Computed values

A Mg substitutional on Hf in ferroelectric orthorhombic HfO2 (N↑ − N↓ equivalent to 0 μB at q = 0 and 1 μB at q = -1) was studied in DD-r²SCAN (remark: one charge is never the lowest (negative U); one vibration describes it poorly; from an extrapolated curve; such values missed their lab check), where its Huang–Rhys factor in charge state 0, starting from the geometry of charge state -1 equals 40.

F on C's site next to a vacancy of C in 4H-SiC in P63mc (on the quasi-cubic site of C and the quasi-cubic site of C, net spin 1 μB at charge 0 and 0 μB at charge -1) was studied in r²SCAN (remark: one vibration describes it poorly; such values missed their lab check), where its Huang–Rhys factor in charge state 0, starting from the geometry of charge state -1 equals 18, its effective phonon energy ħΩ in charge state 0, along the 0/-1 configuration coordinate equals 31 meV, its Huang–Rhys factor in charge state -1, starting from the geometry of charge state 0 equals 17 and its effective phonon energy ħΩ in charge state -1, along the 0/-1 configuration coordinate equals 28 meV.

The O vacancy in zircon (ZrSiO4) (N↑ − N↓ equivalent to 0 μB at q = +2 and 1 μB at q = +1) was studied in HSE (remark: one charge is never the lowest (negative U); one vibration describes it poorly; such values missed their lab check), where its Huang–Rhys factor in charge state +2, starting from the geometry of charge state +1 equals 35, its effective phonon energy ħΩ in charge state +2, along the +2/+1 configuration coordinate equals 74 meV, its Huang–Rhys factor in charge state +1, starting from the geometry of charge state +2 equals 34, its effective phonon energy ħΩ in charge state +1, along the +2/+1 configuration coordinate equals 45 meV and its emission FWHM at 0 K for hole capture in charge state +1 equals 0.57 eV.

Within DD-r²SCAN, a C substitutional on Si next to a Ge substitutional on Si in α-quartz SiO2 in P3221 (N↑ − N↓ equivalent to 0 μB at q = 0 and 1 μB at q = -1) (remark: one charge is never the lowest (negative U); one vibration describes it poorly; from an extrapolated curve; such values missed their lab check) is found to have a Huang–Rhys factor in charge state -1, starting from the geometry of charge state 0 of 87.

A Bi substitutional on Zn in wurtzite ZnO (N↑ − N↓ equivalent to 0 μB at q = +3 and 1 μB at q = +2) was studied in HSE (remark: one vibration describes it poorly; such values missed their lab check), where its Huang–Rhys factor in charge state +3, starting from the geometry of charge state +2 equals 32, its effective phonon energy ħΩ in charge state +3, along the +3/+2 configuration coordinate equals 28 meV, its Huang–Rhys factor in charge state +2, starting from the geometry of charge state +3 equals 35, its effective phonon energy ħΩ in charge state +2, along the +3/+2 configuration coordinate equals 28 meV and its full width at half maximum of the emission band at 0 K for electron capture at charge +3 equals 0.36 eV.

A F substitutional on O in Si2N2O in Cmc21 (N↑ − N↓ equivalent to 0 μB at q = +1 and 1 μB at q = 0) was studied in HSE (remark: one charge is never the lowest (negative U); one vibration describes it poorly; from an extrapolated curve; such values missed their lab check), where its Huang–Rhys factor in charge state 0, starting from the geometry of charge state +1 equals 77.

Within r²SCAN, a Sb substitutional on N in wurtzite AlN (total magnetization (μB): 1 for q = +5, 0 for q = +4, metastable minimum for q = +4) (remark: one charge is never the lowest (negative U); the spin is unsure; an unsure charge correction; one vibration describes it poorly; such values missed their lab check) is found to have a Huang–Rhys factor in charge state +5, starting from the geometry of charge state +4 of 47, an effective phonon energy ħΩ in charge state +5, along the +5/+4 configuration coordinate of 21 meV, a Huang–Rhys factor in charge state +4, starting from the geometry of charge state +5 of 63, an effective phonon energy ħΩ in charge state +4, along the +5/+4 configuration coordinate of 15 meV and a full width at half maximum of the emission band at 0 K for electron capture at charge +5 of 0.41 eV.

A C substitutional on O in m-ZrO2 (O site type: 3 × Zr at mean 2.09 Å, spin polarization 1 μB at q = +3 and 2 μB at q = +2) was studied in DD-r²SCAN (remark: it has rearranged away from the named sites; one charge is never the lowest (negative U); the spin is unsure; one vibration describes it poorly; from an extrapolated curve; such values missed their lab check), where its Huang–Rhys factor in charge state +2, starting from the geometry of charge state +3 equals 110.

Within DD-r²SCAN, a S substitutional on O next to interstitial H in beta-Ga2O3 (O site type: 3 × Ga at mean 1.91 Å, spin polarization 0 μB at q = +3 and 1 μB at q = +2) (remark: a lower electronic state was found; one charge is never the lowest (negative U); the pair isn't bound at some charges; one vibration describes it poorly; from an extrapolated curve; such values missed their lab check) is found to have a Huang–Rhys factor in charge state +2, starting from the geometry of charge state +3 of 72.

B on Si's site next to C on Si's site in β-Si3N4 in P63/m (net spin 1 μB at charge -2 and 0 μB at charge -3) was studied in DD-r²SCAN (remark: the pair isn't bound at some charges; one vibration describes it poorly; such values missed their lab check), where its Huang–Rhys factor in charge state -2, starting from the geometry of charge state -3 equals 33, its effective phonon energy ħΩ in charge state -2, along the -2/-3 configuration coordinate equals 80 meV, its Huang–Rhys factor in charge state -3, starting from the geometry of charge state -2 equals 22, its effective phonon energy ħΩ in charge state -3, along the -2/-3 configuration coordinate equals 93 meV and its emission FWHM at 0 K for hole capture in charge state -3 equals 0.70 eV.

Within r²SCAN, a Ni substitutional on La in hexagonal La2O3 (total magnetization (μB): 2 for q = -1, 1 for q = -2, metastable minimum for q = -2) (remark: it has rearranged away from the named sites; one vibration describes it poorly; such values missed their lab check) is found to have a Huang–Rhys factor in charge state -1, starting from the geometry of charge state -2 of 37, an effective phonon energy ħΩ in charge state -1, along the -1/-2 configuration coordinate of 29 meV, a Huang–Rhys factor in charge state -2, starting from the geometry of charge state -1 of 68 and an effective phonon energy ħΩ in charge state -2, along the -1/-2 configuration coordinate of 18 meV.

A Mg substitutional on Ge in alpha-quartz GeO2 in P3121 (total magnetization (μB): 0 for q = 0, 1 for q = -1, metastable minimum for q = 0) was studied in r²SCAN (remark: it has rearranged away from the named sites; a lower electronic state was found; one vibration describes it poorly; such values missed their lab check), where its Huang–Rhys factor in charge state 0, starting from the geometry of charge state -1 equals 19, its effective phonon energy ħΩ in charge state 0, along the 0/-1 configuration coordinate equals 38 meV and its effective phonon energy ħΩ in charge state -1, along the 0/-1 configuration coordinate equals 19 meV.

A C substitutional on O next to interstitial H in sapphire (Al2O3) (total magnetization (μB): 0 for q = +3, 1 for q = +2, metastable minimum for q = +2) was studied in HISS (remark: it has rearranged away from the named sites; one charge is never the lowest (negative U); one vibration describes it poorly; such values missed their lab check), where its Huang–Rhys factor in charge state +3, starting from the geometry of charge state +2 equals 35, its effective phonon energy ħΩ in charge state +3, along the +3/+2 configuration coordinate equals 94 meV, its Huang–Rhys factor in charge state +2, starting from the geometry of charge state +3 equals 70 and its effective phonon energy ħΩ in charge state +2, along the +3/+2 configuration coordinate equals 60 meV.

Within HSE, a Ta substitutional on Hf next to interstitial H in ordered Hf0.5Zr0.5O2 in Pc (total magnetization (μB): 1 for q = +1, 0 for q = 0, metastable minimum for q = +1) (remark: one charge is never the lowest (negative U); a lower electronic state was found; one vibration describes it poorly; such values missed their lab check) is found to have a Huang–Rhys factor in charge state +1, starting from the geometry of charge state 0 of 30, an effective phonon energy ħΩ in charge state +1, along the +1/0 configuration coordinate of 79 meV, a Huang–Rhys factor in charge state 0, starting from the geometry of charge state +1 of 48 and an effective phonon energy ħΩ in charge state 0, along the +1/0 configuration coordinate of 61 meV.

A Mg substitutional on Ti in tetragonal TiSrO3 (total magnetization (μB): 0 for q = 0, 1 for q = -1, metastable minimum for q = -1) was studied in DD-r²SCAN (remark: one charge is never the lowest (negative U); one vibration describes it poorly; depends on the cell's size; may include a distortion of the host itself; from an extrapolated curve; such values missed their lab check), where its Huang–Rhys factor in charge state 0, starting from the geometry of charge state -1 equals 61 and its Huang–Rhys factor in charge state -1, starting from the geometry of charge state 0 equals 140.

A vacancy of B in h-BN in P63/mmc (net spin 1 μB at charge -2 and 0 μB at charge -3, in a metastable form at charge -2) was studied in r²SCAN (remark: an unsure charge correction; one vibration describes it poorly; such values missed their lab check), where its Huang–Rhys factor in charge state -2, starting from the geometry of charge state -3 equals 36, its effective phonon energy ħΩ in charge state -2, along the -2/-3 configuration coordinate equals 30 meV, its Huang–Rhys factor in charge state -3, starting from the geometry of charge state -2 equals 6.6, its effective phonon energy ħΩ in charge state -3, along the -2/-3 configuration coordinate equals 67 meV and its emission FWHM at 0 K for hole capture in charge state -3 equals 0.36 eV.

Within r²SCAN, O on As's site next to interstitial H in zinc-blende GaAs in F-43m (net spin 1 μB at charge +1 and 0 μB at charge 0, in a metastable form at charge 0) (remark: one charge is never the lowest (negative U); it has rearranged away from the named sites; one vibration describes it poorly; from an extrapolated curve; such values missed their lab check) is found to have a Huang–Rhys factor in charge state +1, starting from the geometry of charge state 0 of 57.